Calculated properties

r²SCAN run on NiRh4Ge2 (space group R-3m) finished: reflectance (λ = 450 nm) = 54 %, reflectance (λ = 550 nm) = 55 %, reflectance (λ = 633 nm) = 57 %, reflectance (λ = 650 nm) = 58 %
r²SCAN run on monoclinic Ca8PdAu2 (space group C2/m, #12) finished: reflectance (λ = 450 nm) = 62 %, reflectance (λ = 550 nm) = 69 %, reflectance (λ = 633 nm) = 70 %, reflectance (λ = 650 nm) = 71 %